DFT results

Task: estimate the RPBE ΔSCF on r²SCAN+rVV10 geometries result for a Ru atom (in C5H5Ru; bonded to 5 C, and to 3 Rh of the surface) of the adsorbed product of the step RuCp2 → Ru(C5H5)* + C5H5* on pristine rhodium (111) substrate (at a coverage of 1.01/nm²) (remark: not checked against measurements; the product may have lower forms; less sure for a transition metal in a compound).
Answer: core-level Ru 3d5/2 binding-energy shift (relative to Ru bonded to 10 C in gaseous RuCp2, after adding the adsorbate-free surface's work function) -1.03 eV

Q: What does r²SCAN+rVV10 give for the reaction 1/2 H2(g) → H(surface) on monolayer MoS2, after adsorbing 1.4 H per nm² (1.40 nm² cell) (remark: not checked against measurements)?
A: The cumulative average reaction energy up to this coverage, starting from zero is 1.49 eV.

Task: estimate the PBEsol + Boltzmann transport with a constant relaxation time result for NbReSi (Ima2) (geometry optimized at the r²SCAN level, axis convention c < a < b) (remark: the same calculation in r2SCAN missed its lab check on Hall coefficients for a constant mean free path; the mean Hall coefficient's sign depends on the scattering that is assumed).
Answer: ordinary Hall effect (OHE) coefficient in a weak a-axis magnetic field at 295 K (negative for electrons) 5.62 ×10⁻¹⁰ m³/C, weak-field ordinary Hall coefficient at 295 K with the magnetic field along the b axis -12.8 ×10⁻¹⁰ m³/C, low-field ordinary R$_{H}$ (295 K, H ∥ c) 0.019 ×10⁻¹⁰ m³/C and ordinary ⟨R$_{H}$⟩ (295 K, B → 0, orientation average) -2.38 ×10⁻¹⁰ m³/C

Task: estimate the optB88-vdW//rev-vdW-DF2 result for SiI$_{3}$* on TiSi$_{2}$(131) (C54 phase, Si/Ti termination, cell with a < b < c) (remark: the same calculation in rev-vdW-DF2 missed its lab check; some starts fell apart, so it may be short-lived).
Answer: formation energy relative to HI(g), SiH$_{4}$(g) and H$_{2}$(g) -4.93 eV

Q: What does r2SCAN give for an O atom (bonded to 3 Ga; 3.69 Å from the defect) at an O vacancy (charge 0; the missing O was bonded to 3 Ga; nearest metals Ga at 1.6 Å, Ga at 1.6 Å, Ga at 3.0 Å, Ga at 3.1 Å and Ga at 3.8 Å) in amorphous Ga$_{2}$O$_{3}$ (remark: such values missed their lab check; a learned potential made the glass)?
A: The ¹⁷O quadrupolar coupling constant C_Q is 4.14 MHz and the asymmetry parameter η of the electric field gradient tensor is 0.30.

Q: What does rev-vdW-DF2 give for the reaction step Ta(NH)Cl$_{5}$(ad) → Ta(HCl)NCl$_{4}$(ad) over ε-TaN(10$\bar{1}$1) with nitrogen termination (remark: this method puts whole depositions too far uphill)?
A: The energy of reaction with all species adsorbed separately is 1.18 eV.

Q: What does r²SCAN with HSE06 band edges give for silicon-site strontium in zinc-blende GeSi (remark: a charge may not be stable)?
A: The minimum stable charge q$_{min}$ is -2 e.

Task: estimate the LAK result for the F-on-O substitution in a metal-insulator-metal stack (monoclinic HfO$_{2}$(010), W(110) electrodes, 5.6 added O/nm²) (interface 1, m-HfO$_{2}$ side, 9.9 Å from the electrode's surface plane, site bonded to 3 Hf, 9.4×10¹³ /cm²) (remark: one site in one model; not checked against measurements).
Answer: formation energy with the electron reservoir at the electrode Fermi level and F$_{2}$ and O$_{2}$ molecules as the atomic reservoirs 0.38 eV

Q: What does harmonic transition-state theory on RPBE//rev-vdW-DF2 give for the reaction CH$_{2}$C(C)CH$_{2}$* + O* → CH$_{2}$C(C)CH* + OH* on the Mo(111) surface?
A: The log10(k$_{f}$/s⁻¹) at 200 °C, per site at unit coverages is 5.4, the log10(k$_{f}$/s⁻¹) at 300 °C, per site at unit coverages is 6.7, the log10(k$_{f}$/s⁻¹) at 400 °C, per site at unit coverages is 7.6 and the common logarithm of the rate constant of the back reaction in s⁻¹ per site, at 300 °C and unit coverages is 7.0.

Task: estimate the r²SCAN+rVV10 result for NF$_{3}$ on an initially clean (110) surface of RuAl (coverage 1.00 per nm², reacted: split into N (on Al and Ru) and 3 × F (on Al and Ru), 3 F-N bonds opened) (remark: this method missed its lab check; other products may be lower).
Answer: E$_{ads}$ for reactive adsorption from the gas phase (negative if exothermic) -10.45 eV

Q: What does PBE0-D3(BJ)//ωB97X-D3(BJ) give for the gas-phase dissociative ionization e⁻ + SiMe2(NCO) → SiMe2 + NCO⁺ + 2 e⁻ (remark: not checked against measurements)?
A: The thermodynamic threshold energy at 0 K is 15.98 eV.

Task: estimate the ωB97X-D3(BJ) result for the product complex of the gas-phase silylation AlCl3 + SiH4 → Al(SiH3)Cl2 + HCl (singlet).
Answer: r(Al–Cl) of the scissile bond 2.59 angstrom, bond order (Mayer) of the Al–Cl bond broken on going from reactants to products 0.36, r(H–Si) of the scissile bond 4.38 angstrom, bond order (Mayer) of the H–Si bond broken on going from reactants to products 0.00, distance between the Al and Si atoms that become bonded in the reaction 2.41 angstrom and Mayer bond order for the aluminum–silicon bond established in the course of the reaction 0.96

Task: estimate the r²SCAN on HSE06 geometries result for nitrogen-site phosphorus in GaN (charge +1, spin 1/2, about C1 symmetry, nucleus: Ga with 3 N at 1.91 to 1.93 Å and 1 P at 2.25 Å, 2.25 Å from the atom with the most spin).
Answer: ⁶⁹Ga quadrupole coupling constant 16.9 MHz and integrated spin magnetization in the atom's Voronoi volume 0.013 electrons

Task: estimate the HSE06 result for interstitial H near the interface of amorphous HfO2 on amorphous Al2O3 (4.5 Å into the amorphous HfO2 from interface 2, bonded to 1 O at charge +1, bonded to 2 Hf at charge -1, Fermi level at the VBM of amorphous HfO2, against H2 molecules) (remark: one site in one model; not checked against measurements).
Answer: formation energy for a defect charge of +1 -2.97 eV

Q: What does HSE06 (relaxed in HSE06) give for a-InGaZnO$_{4}$:H_i (remark: a learned potential made the glass; probably too shallow; leaves out levels buried in the valence band)?
A: The σ of the occupied KS level of H over sites, charge -1 is 0.22 eV.

Q: What does transition-state theory on optB88-vdW//r²SCAN+rVV10 give for the reaction [C6H5N]H* + MoO2Cl2 → [C6H5N]MoOCl2(OH)* at a full inhibitor layer of aniline (bound by aniline + OH* → C6H6N* + H2O; 3.9 per nm²) on amorphous Ta2O5 with 4.7 OH per nm² (1.27 nm² cell, gas at 10 Pa) (remark: not checked against measurements; one patch of a glass that a learned potential made; the slab has a lower form; with estimated vibrations)?
A: The Arrhenius activation energy of the surface reaction starting from the adsorbed state at 400 °C is 1.37 eV, the log10 of the rate constant from the adsorbed state in s⁻¹ at 400 °C is 0.5, the log10 k$_{r}$ (reverse reaction, k$_{r}$ in s⁻¹) at 400 °C is 8.5 and the log₁₀ of the forward reaction rate per surface site (s⁻¹) at 400 °C, back reaction ignored is -8.3.

Task: estimate the HSE06 on r²SCAN geometries result for the intrinsic stacking fault on (111) in a random diamond-cubic Ge0.917Sn0.083 alloy (solute atoms not allowed to segregate) (remark: the same calculation in r2SCAN missed its lab check; the cell has little or no gap).
Answer: γ$_{SF}$ 64.2 mJ/m²

Task: estimate the ωB97M-V//ωB97X-D3(BJ) result for the gas-phase dissociative electron attachment e⁻ + Zn(CF3) → Zn + CF3⁻ (remark: not checked against measurements).
Answer: thermodynamic threshold energy at 0 K -1.10 eV

Task: estimate the harmonic transition-state theory on RPBE//rev-vdW-DF2 result for scission of chemisorbed SiHN(CH$_{3}$)$_{2}$ into adsorbed N(CH$_{3}$)$_{2}$ and adsorbed SiH on CsCl-type RuSi(110) with Ru/Si termination.
Answer: decadic logarithm of the forward rate coefficient in s⁻¹ at 200 °C 2.4, decadic logarithm of the forward rate coefficient in s⁻¹ at 300 °C 4.3, decadic logarithm of the forward rate coefficient in s⁻¹ at 400 °C 5.7 and common logarithm of the rate constant of the back reaction in s⁻¹ per site, at 300 °C and unit coverages 12.6

Task: estimate the HSE06 result for an O vacancy with 2 neighboring O replaced by 2 N, near the a-HfO$_{2}$/a-InGaZn$_{4}$O$_{7}$ interface (0.6 Å from interface 1 on the amorphous InGaZn$_{4}$O$_{7}$ side) (remark: one site in one model; one charge is only metastable; includes a wider rearrangement of the stack; this method missed its lab check).
Answer: 0/-1 trap level above the valence band edge of amorphous InGaZn$_{4}$O$_{7}$ 4.59 eV and 0/-2 trap level above the valence band edge of amorphous InGaZn$_{4}$O$_{7}$ 3.75 eV

Task: estimate the ωB97X-D3(BJ) result for gaseous Mo(CO)4(SMe2)⁺ (doublet, cation of: tetracarbonyl(dimethyl sulfide)molybdenum).
Answer: zero-point vibrational energy 3.024 eV

Task: estimate the r²SCAN+rVV10 result for wurtzite Al0.67Sc0.33N with Y on 2.08% of the cation sites (stress-free, one quasi-random Al31Sc16YN48 cell) (remark: this method missed its lab check).
Answer: thickness coupling coefficient kt² 21.6 %

Task: estimate the binary-encounter-Bethe (BEB) theory on Hartree-Fock orbitals with an ωB97M-V threshold result for gaseous GaH3(PMe3) (name: trihydrido(trimethylphosphine)gallium) (remark: not checked against measurements).
Answer: total EI cross section (70 eV) 16.6 Å², total EI cross section (100 eV) 15.9 Å², total EI cross section (200 eV) 12.4 Å², total EI cross section (500 eV) 7.33 Å² and total EI cross section (1000 eV) 4.49 Å²

Q: What does r2SCAN give for an O atom (bonded to 3 In and 1 Zn at 2.12 to 2.37 Å) in amorphous mixed oxide of indium, gallium and zinc in the atomic proportions 2:1:1 (melt-quench model no. 5, without defects) (remark: such values missed their lab check; a learned potential made the glass)?
A: The ¹⁷O quadrupolar coupling constant C_Q is -3.16 MHz and the asymmetry parameter η of the electric field gradient tensor is 0.19.